Calculations on Pb3Si5 (R3m) with r2SCAN yield a N(E) within ~0.2 eV of EF of 0.058 states/eV per atom.